First-principles data

When Cu4SiGeTe6 (space group Cm) ((100) in-plane biaxial strain of -2.4%, no out-of-plane cell relaxation) is calculated with GGA-PBEsol, the density of states within about 0.4 eV of the Fermi level is 0.207 states/eV per atom, the energy relative to the unstrained cell is 13.76 meV/atom and the mean in-plane stress, positive in tension is -3.780 GPa.
When orthorhombic TiPd martensite is calculated with SCAN, the density of states within about 0.4 eV of the Fermi level is 0.987 states/eV per atom.
We ran AM05 on the hafnium gallium oxide Hf4GaO8 (space group F-43m) and found that its density of states within about 0.4 eV of the Fermi level is 0.231 states/eV per atom.
We ran vdW-DF-C09 on the hafnium niobium platinum sulfide HfNbPt2S8 (space group P2/m) and found that its density of states within about 0.4 eV of the Fermi level is 0.381 states/eV per atom.
We ran v2-sregTM on CrPt2Al intermetallic (space group P4/mmm) (same cell size and shape as CrPt2Ga) and found that its density of states within about 0.4 eV of the Fermi level is 0.417 states/eV per atom and its largest spin moment on one atom is 3.357 μB.
We ran GGA-PBEsol on CuAuAgIn intermetallic (space group I-4m2) (under 6 GPa) and found that its density of states within about 0.4 eV of the Fermi level is 0.241 states/eV per atom.
When Re2Pt2Se5Te3 (space group P3m1) is calculated with rVV10, the density of states within about 0.4 eV of the Fermi level is 0.603 states/eV per atom and the spin polarisation near the Fermi level is 13.09 %.
We ran r²SCAN+SOC on TiMo2AlC2 (space group P63/mmc) and found that its density of states within about 0.4 eV of the Fermi level is 0.430 states/eV per atom.
When the niobium tungsten boride NbWB2 (space group Amm2) is calculated with r²SCAN, the density of states within about 0.4 eV of the Fermi level is 0.338 states/eV per atom.
We ran rev-vdW-DF2 on Ge3Sc2Se3Te3 (space group R3m) (+3.6% equibiaxial strain in (0001)) and found that its density of states within about 0.4 eV of the Fermi level is 0.304 states/eV per atom, its energy relative to the unstrained cell is 17.60 meV/atom and its mean in-plane stress, positive in tension is 2.846 GPa.
We ran MN15-L on Hf4ZrSe8Te2 (space group P3m1) and found that its density of states within about 0.4 eV of the Fermi level is 0.170 states/eV per atom.
We ran r²SCAN on the hafnium titanium chromium nitride Hf2TiCrN4 (space group P2/m) and found that its density of states within about 0.4 eV of the Fermi level is 0.419 states/eV per atom, its spin polarisation near the Fermi level is 4.84 %, its largest spin moment on one atom is 2.390 μB and its energy relative to the Cmmm order is 5.748 meV/atom.
When AgAuAl intermetallic (space group Cmmm) is calculated with DFT-LDA, the density of states within about 0.4 eV of the Fermi level is 0.243 states/eV per atom.
We ran GGA-PBEsol on ZrTa6C7 (space group C2/m) (+3% biaxial strain in the (001) plane) and found that its density of states within about 0.4 eV of the Fermi level is 0.314 states/eV per atom, its energy relative to the unstrained cell is 38.62 meV/atom and its mean in-plane stress, positive in tension is 17.68 GPa.
We ran DFT-LDA on D024 TiPt3 (+1.5% equibiaxial strain in (10-10)) and found that its density of states within about 0.4 eV of the Fermi level is 0.615 states/eV per atom.
When GeSi3C3Sn (space group P3m1) (uniaxial [0001] strain of -3%) is calculated with GGA-PBEsol, the density of states within about 0.4 eV of the Fermi level is 0.122 states/eV per atom and the uniaxial stress, positive in tension is -8.157 GPa.